According to r2SCAN+rVV10, C13H10O5 (P-1) has an energy spacing of the two uppermost valence bands of 0.00 eV.
According to r2SCAN+rVV10, KGaZrCl₆ (P4₂nm, #102) has an energy spacing of the two uppermost valence bands of 0.00 eV.
According to r2SCAN+rVV10, NaLuTe2 (R-3m) has an energy spacing of the two uppermost valence bands of 0.00 eV.
At the r2SCAN+rVV10 level, C₈H₁₂Br₂O (P1̄, #2) shows an energy spacing of the two uppermost valence bands of 0.01 eV.
At the r2SCAN meta-GGA level, SrCuSeF (P4/nmm, #129) shows an energy spacing of the two uppermost valence bands of 0.00 eV.
At the r2SCAN+rVV10 level, Ca₃AlP₃ (P1̄, #2) shows an energy spacing of the two uppermost valence bands of 0.12 eV.
According to r2SCAN+rVV10, Sr₃SnBr₈ (C222, #21) has an energy spacing of the two uppermost valence bands of 1.15 eV.
According to r2SCAN+rVV10, K₂PmBiSe₄ (P2/m, #10) has an energy spacing of the two uppermost valence bands of 0.20 eV.